TiTa2Ru3 (P4/mmm), (101) surface, 8.7 Å film; GGA-PBEsol; surface formation energy: 3.0 J/m^2